## amorphous SiO2 surface bearing 4.1 OH groups per nm², reaction C7H18NO2Si* + H* → C3H9N + C4H10O2Si* at a full inhibitor layer of (3-aminopropyl)triethoxysilane (bound by APTES + H* → SiC7H18NO2* + C2H6O; 1.4 per nm²), slab cell with a surface area of 1.45 nm²
r2SCAN+rVV10 results
remark: one patch of a glass that a learned potential made; the saddle covers only part of the step; the slab has a lower form
dTS(H–C) of the bond formed in the reaction: 1.27 Å
dTS(Si–C) of the bond cleaved in the reaction: 2.03 Å
dTS(O–H) of the bond cleaved in the reaction: 1.51 Å
lower bound on ν_imag of the transition state: 669 cm-1
zero-point energy correction to the activation energy: -0.18 eV